r2SCAN+rVV10 run on antipolar Pbca phase of ZrO2 with Ga substituted on 6.25% of the cation sites and 1.56% of the O sites vacant for charge compensation, in-plane cell vectors of the polar phase's (001) plane scaled by +1% biaxial strain, own orientation of lowest energy, one special quasi-random Zr30Ga2O63 cell finished: ECN of Ga = 4.9, average bond length of Ga = 1.985 Å, ECN of Zr = 6.7, average bond length of Zr = 2.151 Å, ECN of O = 3.4, average bond length of O = 2.138 Å
r2SCAN+rVV10 run on layered hexagonal (held flat) GaN with Be on 12.5% of the cation sites and Si on 12.5% of the cation sites, stress-free, one quasi-random Ga36Be6Si6N48 cell finished: ECN of Ga = 3.5, average bond length of Ga = 1.924 Å, ECN of Si = 3.6, average bond length of Si = 1.776 Å, ECN of Be = 3.0, average bond length of Be = 1.734 Å
r2SCAN+rVV10 run on h-BN-like GaN with 16.7% In substitution on the cation sublattice, layers constrained to be planar, in-plane lattice fixed to that of wurtzite (0001) at +1% biaxial strain, one Ga40In8N48 special quasirandom structure finished: ECN of Ga = 3.1, average bond length of Ga = 1.869 Å, ECN of In = 3.7, average bond length of In = 2.087 Å, ECN of N = 3.0, average bond length of N = 1.886 Å
r2SCAN+rVV10 run on layered hexagonal (held flat) GaN with Lu on 33.3% of the cation sites, clamped to the wurtzite phase's (0001) plane at +3% biaxial strain, one quasi-random Ga32Lu16N48 cell finished: ECN of Ga = 3.5, average bond length of Ga = 1.955 Å, ECN of Lu = 4.5, average bond length of Lu = 2.190 Å, ECN of N = 3.5, average bond length of N = 2.014 Å
r2SCAN+rVV10 run on rock-salt GaN co-doped with 25 at.% Ca and 12.5 at.% Nb (cation basis), 0 GPa, Ga30Ca12Nb6N48 quasirandom supercell, single configuration finished: ECN of Ga = 4.2, average bond length of Ga = 2.031 Å, ECN of Nb = 4.8, average bond length of Nb = 2.048 Å, ECN of Ca = 5.5, average bond length of Ca = 2.414 Å
r2SCAN+rVV10 run on ZB GaN containing 4.17% strontium and 4.17% titanium (cation basis), 0 GPa, Ga44Sr2Ti2N48 quasirandom supercell, single configuration finished: ECN of Ga = 4.0, average bond length of Ga = 1.950 Å, ECN of Ti = 3.9, average bond length of Ti = 1.927 Å, ECN of Sr = 4.0, average bond length of Sr = 2.333 Å